DFT results

Calculations on a Cu_Sn^{0} center (site 1 of 3) in Sn4Cu3AgCa2 (No. 115) (30-atom cell, from the pure elements) with PBEsol (remark: doubtful) yield a defect formation energy of 0.79 eV.

With HSE12, we obtain for a (110) surface slab of ordered W0.5Mo0.5Ge2 (about 9 Å thick, with V for the outermost Mo) (remark: doubtful) a work function of 4.47 eV.

With r2SCAN, we obtain for HfTi2Ni2Si3 (Pm) a lattice constant a of 4.683 Å, a lattice constant b of 3.697 Å and a lattice constant c of 6.729 Å.

Calculations on Ga4Ru2CoFe (No. 107) with PBEsol yield a density of states within about 0.4 eV of the Fermi level of 0.796 states/eV per atom, a spin polarisation near the Fermi level of -25.43 %, a largest spin moment on one atom of 1.032 μB and an energy of mixing from FeCo3Ga4 and FeRu3Ga4 in the P4/mmm structure of 3.531 meV/atom.